{"compound": "thermal ALD of NiAl on Al/Ni-terminated NiAl(110) from NiCp(NO), then AlH3(N(CH3)3)", "system": "doses: 10 Pa for 2 s then 100 Pa for 10 s, with 5 s purges", "method": "a mean-field microkinetic model on r2SCAN+rVV10//rev-vdW-DF2 (worse than guessing on published processes)", "remark": "this model missed its lab check; the model has no sink for the precursor's carbon, so any that stays limits growth; saturation is unsure, as dense layers rebuild the surface; no growth of NiAl, with solid AlN favoured; that may be false, as this functional puts deposition too far uphill; the co-reactant alone keeps depositing its own metal; not yet steady", "net growth per cycle of aluminum at a deposition temperature of 100 °C [atoms/nm²]": 0.20, "net growth per cycle of nickel at a deposition temperature of 100 °C [atoms/nm²]": 0.00}
{"compound": "thermal ALD of RuAl on Al-terminated RuAl(100) from Ru(chd)(CO)3, then Al(CH3CH(CH2)CH3)3", "system": "doses: 10 Pa for 2 s then 100 Pa for 10 s, with 5 s purges, chd: 1,3-cyclohexadiene", "method": "a mean-field microkinetic model on optB88-vdW//rev-vdW-DF2 (worse than guessing on published processes)", "remark": "this model missed its lab check; growth from the precursor alone may be false; the model has no sink for the precursor's carbon, so any that stays limits growth; no growth of RuAl, with solid Al2O3 favoured; that may be false, as this functional puts deposition too far uphill; the co-reactant alone keeps depositing its own metal; not yet steady", "net growth per cycle of aluminum at a deposition temperature of 100 °C [atoms/nm²]": 0.13, "net growth per cycle of ruthenium at a deposition temperature of 100 °C [atoms/nm²]": 0.00}
{"compound": "thermal ALD of IrAl on Al/Ir-terminated IrAl(110) from IrCp(CO)2, then Al(CH3)3", "system": "doses: 10 Pa for 2 s then 100 Pa for 10 s, with 5 s purges", "method": "a mean-field microkinetic model on rev-vdW-DF2 (worse than guessing on published processes)", "remark": "this model missed its lab check; the model has no sink for the precursor's carbon, so any that stays limits growth; no growth of IrAl, with solid C favoured; that may be false, as this functional puts deposition too far uphill", "net growth per cycle of aluminum at a deposition temperature of 200 °C [atoms/nm²]": 0.00, "net growth per cycle of iridium at a deposition temperature of 200 °C [atoms/nm²]": 0.00}
{"compound": "thermal ALD of Al3Ti on Al-terminated Al3Ti(110) from TiBr4, then AlH3(N(CH3)3)", "system": "doses: 10 Pa for 2 s then 100 Pa for 10 s, with 5 s purges", "method": "a mean-field microkinetic model on optB88-vdW//rev-vdW-DF2 (worse than guessing on published processes)", "remark": "this model missed its lab check; some by-products' volatility is assumed; saturation is unsure, as dense layers rebuild the surface; the cycles deposit an excess of the co-reactant's metal, off the film's composition; the co-reactant alone keeps depositing its own metal; the outcome rests on a by-product's vapour pressure, which is very unsure", "net growth per cycle of aluminum at a deposition temperature of 200 °C [atoms/nm²]": 1.3e+07, "net growth per cycle of titanium at a deposition temperature of 200 °C [atoms/nm²]": 0.71}
{"compound": "thermal ALD of CuAl2 on Al-terminated θ-CuAl2(001) from Cu(P(CH3)3)Cp, then AlCl3, then H2", "system": "doses: 10 Pa for 2 s then 100 Pa for 10 s then 100 Pa for 10 s, with 5 s purges", "method": "a mean-field microkinetic model on RPBE//rev-vdW-DF2 (worse than guessing on published processes)", "remark": "this model missed its lab check; the precursor already loosens a ligand as it lands; the model has no sink for the precursor's carbon, so any that stays limits growth; some by-products' volatility is assumed; saturation is unsure, as dense layers rebuild the surface; no growth of CuAl2, with solid C favoured; that may be false, as this functional puts deposition too far uphill; not yet steady", "net growth per cycle of aluminum at a deposition temperature of 200 °C [atoms/nm²]": 0.00, "net growth per cycle of copper at a deposition temperature of 200 °C [atoms/nm²]": 0.14}
{"compound": "thermal ALD cycle Co2(CO)8 → purge → Al(CH3)2Cl → purge → H2 → purge for CoAl on the Al/Co-terminated (110) surface of CoAl", "system": "doses: 10 Pa for 2 s then 100 Pa for 10 s then 100 Pa for 10 s, with 5 s purges", "method": "a mean-field microkinetic model on r2SCAN+rVV10//rev-vdW-DF2 (worse than guessing on published processes)", "remark": "this model missed its lab check; growth from the precursor alone may be false; the model has no sink for the precursor's carbon, so any that stays limits growth; the slab's lower magnetic state isn't used; unlimited, CVD-like growth from an endless supply of gas, off the film's composition, with solid C favoured", "net growth per cycle of aluminum at a deposition temperature of 200 °C [atoms/nm²]": 3.9, "net growth per cycle of cobalt at a deposition temperature of 200 °C [atoms/nm²]": 330, "net growth per cycle of aluminum at a deposition temperature of 300 °C [atoms/nm²]": 24, "net growth per cycle of cobalt at a deposition temperature of 300 °C [atoms/nm²]": 27000, "net growth per cycle of aluminum at a deposition temperature of 400 °C [atoms/nm²]": 35, "net growth per cycle of cobalt at a deposition temperature of 400 °C [atoms/nm²]": 160000}
{"compound": "TiI4/purge/AlI3/purge/H2/purge thermal ALD cycle for TiAl on γ-TiAl(110) (Al-terminated)", "system": "doses: 10 Pa for 2 s then 100 Pa for 10 s then 100 Pa for 10 s, with 5 s purges", "method": "a mean-field microkinetic model on RPBE//rev-vdW-DF2 (worse than guessing on published processes)", "remark": "this model missed its lab check; saturation is unsure, as dense layers rebuild the surface; no growth of TiAl; that may be false, as this functional puts deposition too far uphill", "net growth per cycle of aluminum at a deposition temperature of 200 °C [atoms/nm²]": -0.10, "net growth per cycle of titanium at a deposition temperature of 200 °C [atoms/nm²]": -0.10}
{"compound": "thermally activated (plasma-free) ALD of RhAl on RhAl(110) exposing both Al and Rh, half-cycles in the order RhCl3, Al(CH3)3", "system": "doses: 10 Pa for 2 s then 100 Pa for 10 s, with 5 s purges", "method": "a mean-field microkinetic model on RPBE//rev-vdW-DF2 (worse than guessing on published processes)", "remark": "this model missed its lab check; growth from the precursor alone may be false; saturation is unsure, as dense layers rebuild the surface; self-limited growth, off the film's composition, with solid C favoured", "net growth per cycle of aluminum at a deposition temperature of 100 °C [atoms/nm²]": 0.00, "net growth per cycle of rhodium at a deposition temperature of 100 °C [atoms/nm²]": 1.1}
{"compound": "thermally activated (plasma-free) ALD of Al3Sc on Al3Sc(111) exposing both Al and Sc, half-cycles in the order ScI3, AlH(CH3)2", "system": "doses: 10 Pa for 2 s then 100 Pa for 10 s, with 5 s purges", "method": "a mean-field microkinetic model on RPBE//rev-vdW-DF2 (worse than guessing on published processes)", "remark": "this model missed its lab check; saturation is unsure, as dense layers rebuild the surface; growth, off the film's composition, with solid C favoured; the co-reactant alone keeps depositing its own metal", "net growth per cycle of aluminum at a deposition temperature of 200 °C [atoms/nm²]": 11, "net growth per cycle of scandium at a deposition temperature of 200 °C [atoms/nm²]": 1.7}